DFT results

the a fault with a vector of about [0.44 -0.38 0.5], which began as the Al-rich antiphase boundary on (2 1 0) with displacement vector 1/2[1 -1 1] in CsCl-type RhAl was studied in RPBE (remark: not checked against measurements; it slid to another displacement vector as it relaxed), where its γ_APB, Δμ_Al = 0 relative to elemental Al equals 0.591 J m⁻².
the Ru-rich antiphase domain boundary on (2 1 0), displacement 1/2[1 -1 1], in CsCl-type RuAl was studied in DFT-PBEsol (remark: not checked against measurements), where its γ_APB, Δμ_Al = 0 relative to elemental Al equals 1.605 J m⁻².